Crystal	Space group	System	Functional	Result
HfZr₅Zn₄	P4/mmm	-	r2SCAN	theoretical density 7.70 g/cc; energy above the lowest-energy combination of other phases 19 meV per atom; cohesive energy 4.31 eV atom⁻¹; Fermi-level density of states 0.56 per eV per atom
Sc₆AsS₃	P2₁/m	(301̄) surface	r2SCAN	E_surf 1.02 J/m^2
Ca₂PdH₄	I4/mmm	gap: own, wavelength: 589, thickness: 500	r2SCAN with independent particles and HSEsol's gap, at long wavelengths	index of refraction n(λ → ∞) at the independent-particle level 3.305; Δn(ω→0) in the IPA 1.356
AcNiZn2	Cmcm	-	r2SCAN	spectral bandwidth of optical hyperbolicity 0.00 eV; chroma C* 3; perceptual lightness L* 80; red–green coordinate a* 2; b* -2; lowest principal plasma energy 3.05 eV
scheelite-type SrWO₄	-	-	r2SCANh	optical permittivity ε_opt 3.26; lowest zone-center optical phonon frequency 76 cm^-1; highest Γ-point phonon frequency including LO–TO splitting 951 cm^-1
NbV₂S	Cmcm	-	r2SCAN	net magnetic moment μ 0.00 μB/atom
WNi₆Al	P4/mmm	(113) surface, spin-restricted	r2SCAN	E_surf 2.38 J/m^2
monoclinic Eu₂SiO₄	-	(110) surface	r2SCAN	E_surf 0.84 J/m^2